harmonic transition-state theory on optB88-vdW//rev-vdW-DF2 gives the reaction Ni(EtCp)2* + H* → Ni(EtCp)* + EtCpH* on Ni/Si-terminated NiSi(111) precovered with 2.6 H per nm² (1.54 nm² cell, EtCpH: 1-ethylcyclopentadiene) (remark: the same calculation in rev-vdW-DF2 missed its lab check on clean surfaces' barriers; the layer rearranges into a higher form than its reference, and a lower one may exist; the barrier may be too low, as DFT didn't follow the whole path; DFT didn't follow the whole path; the saddle is mainly another motion than the bond's breaking; may be too fast, as any rise to the separated fragments isn't counted) a log10 of the forward rate coefficient in s⁻¹ per surface site at 200 °C, for unit coverages of the reactants of 1.0, a log10 of the forward rate coefficient in s⁻¹ per surface site at 300 °C, for unit coverages of the reactants of 3.2 and a log10 of the forward rate coefficient in s⁻¹ per surface site at 400 °C, for unit coverages of the reactants of 4.7.
r2SCAN with half a core hole predicts that an O atom (neighbours Ga at 1.83 Å (which has 5 O), Zn at 1.96 Å (4 O), Zn at 2.03 Å (4 O), Zn at 2.23 Å (4 O)) in amorphous InGaZnO₄ with a low mass density of 5.53 g cm⁻³ (pristine, quenched model 5, 1 eV broadening, energies calibrated against the measured ZnO peak) (remark: not checked against measurements; a learned potential made the glass) has an oxygen K-shell absorption cross-section σ at the spectrum's only peak of 1.55 Mb.
HSE06 gives O at an interstitial site in amorphous In-Ga-Zn oxide (In:Ga:Zn = 4:2:3 at. ratio) (at a site where it rests at charge 0 as a peroxide ion, with O bonded to In at 2.14 Å, In at 2.25 Å, In at 2.34 Å, and O bonded to In at 2.15 Å) (remark: a learned potential made the glass; not checked against measurements, and a related check on crystals missed; one site in one model; includes a lasting rearrangement of the glass) a transition level (0/2-) above E_v of 1.57 eV.
rev-vdW-DF2 gives *C₂H₄ + *O → *CH₂CH + *OH on Ir(100) a stretched C-H bond length in the TS geometry (bond breaking) of 1.38 Å, a d_TS(H-O), forming bond of 1.23 Å, an abs(ν_imag) at the TS, rigid slab of 1438 cm^-1, a net Bader charge of the adsorbate at the transition state of -0.76 e and an E_ZPE(TS) − E_ZPE(IS) of -0.13 eV.
LDA predicts that wurtzite ZnO with Sn on 2.08% of the cation sites and compensating vacancies on 2.08% of the cation sites (stress-free, one quasi-random Zn46SnO48 cell, uniform polarization reversal through the layered hexagonal structure) (remark: the same calculation in r2SCAN+rVV10 missed its lab check; real films switch at far lower fields) has an intrinsic coercive field for forward switching, from the steepest slope of the energy path of 14.9 MV/cm and an intrinsic switching field from the maximum slope of the energy path, backward of 14.9 MV/cm.
ωB97M-V//ωB97X-D3(BJ) predicts that gaseous Mn(CO)2(NCMe) (name: (acetonitrile)dicarbonylmanganese) (remark: not checked against measurements; spin-contaminated) has an adiabatic IE with rearrangement upon ionization of 5.25 eV.
one-shot HSE06 on r2SCAN+rVV10 orbitals and geometries gives the 2-cation-layer free-standing (110) slab of α-PbO₂-structured SnO₂ (Pbcn) (indexed with a = 4.7 Å, b = 5.7 Å, c = 5.2 Å, no adsorbates) (remark: not checked against measurements; the k-mesh can miss a band edge) an E_ea relative to the bulk conduction-band edge (mean of both sides) of 5.77 eV.
HSE06 on r2SCAN geometries gives a Zn atom (neighbours O at 1.89, 2.06 and 2.08 Å; H at 1.74 Å; nearest metal Zn at 2.94 Å; 1.74 Å from the defect) at an O vacancy holding two H (charge +2; as one H on metal and a hydroxyl; the missing O was bonded to 1 In and 2 Zn; nearest metals Zn at 1.7 Å, In at 2.1 Å, Zn at 2.5 Å, In at 3.4 Å and In at 3.5 Å) in amorphous In-Zn-O with In:Zn = 2:1 (remark: such values missed their lab check; a learned potential made the glass) a ⁶⁷Zn NMR quadrupolar coupling parameter C_Q of -17.2 MHz and a quadrupolar asymmetry parameter η_Q of 0.51.
r2SCAN predicts that diffusion of the interstitial H along the Σ5 (210)[001] symmetric tilt grain boundary in rock-salt TiN (remark: not checked against measurements) has a migration activation energy E_a,m parallel to [001] of 0.72 eV, a migration activation energy E_a,m parallel to [12̄0] of 2.92 eV, a lowest-direction migration energy relative to bulk of 0.28 eV and a migration barrier in the easiest direction minus the bulk's, plus the segregation energy of -2.51 eV.
PBEsol predicts that the band of the O-H stretch of weakly hydrogen-bonded OH bonded to Si and Sn (one mode per cell) at the reacting site after the step Sn-O-H* + HfCl4 → Sn-O-HfCl3* + HCl (earlier: SnCl4 binds at O-H and loses Cl as HCl, then H2O replaces the grafted group's Cl with OH, releasing HCl (three times)) on α-cristobalite SiO₂(101) with a single-silanol density of 4.9 nm⁻² (1.6 nm² surface cell) (remark: the product may have lower forms) has a mean internuclear distance r of the bonds taking part in the stretch of 0.996 Å.
ωB97M-V/SMD//B3LYP-D4 with no outer waters gives Ba(C₅H₇O₂)(H₂O)₇⁺ (aq) (distorted capped square antiprismatic, singlet, ligand bound by 2 carbonyl O; ligand, in any protonation state: acetylacetonate) a highest occupied orbital eigenvalue ε_H of -8.484 eV, an ε_LUMO (orbital may be diffuse) of 0.296 eV, a Gibbs energy of solvation in a continuum solvent of -303.9 kJ mol⁻¹ and a μ about the COM of 11.70 D.
HSE06 predicts that the Cl_O–V_O pair in monoclinic ZrO₂ (charge +2, spin 1/2, on the O site with 3 Zr at a mean 2.09 Å and the O site with 3 Zr at a mean 2.09 Å, about C1 symmetry, nucleus: Zr with 6 O at 2.03 to 2.29 Å and 1 Cl at 2.55 Å, 6.07 Å from the atom with the most spin) (remark: not checked against measurements) has a C_Q(⁹¹Zr) of -38.3 MHz and an electric field gradient asymmetry parameter of 0.45.